First-principles data

Compound	Symmetry	System	Functional	Remark	ΔE$_{sub}$ [eV]
As$_{4}$Ga$_{5}$Sb	Cm	point defect Pb$_{Ga}$ (site 2 of 5), 1 in 15	AM05	doubtful: it includes the strain energy of another functional's geometry	1.38
TiNi2Si3	I4/mmm	Zn substituting for Ni (5-fold site), 1 in 16	DFT-PBEsol	doubtful: it relaxed to a cell whose proportions differ from the given one's by over 8%	2.74
skutterudite BaGe$_{12}$Pt$_{4}$	-	point defect Cu$_{Pt}$, 1 in 8	DFT-PBEsol	-	1.52
wolframite-type MgMoO4	P2/c	Re substituting for Mg, 1 in 4	DFT (LDA)	doubtful: it includes the strain energy of another functional's geometry	5.29
Au$_{4}$Cu$_{5}$	I4/mmm	point defect Pt$_{Cu}$ (next to 6 Au and 6 Cu), 1 in 15	MS-B86bl	doubtful: it includes the strain energy of another functional's geometry	-0.05
brownmillerite barium indate	-	point defect Ti$_{In}$ (4-fold site), 1 in 8	PET-OMat-S+D3(BJ) (machine-learned potential)	-	-4.69
cobalt pyrophosphate	C2/m	point defect Zn$_{Co}$, 1 in 6	DFT-HSE06	doubtful: it includes the strain energy of another functional's geometry	0.05
C$_{8}$HfMo$_{4}$Ti$_{3}$	P$\bar{1}$	point defect Si$_{C}$ (site 2 of 3), 1 in 24	DFT-HSE06	doubtful: the cell isn't fully relaxed	2.70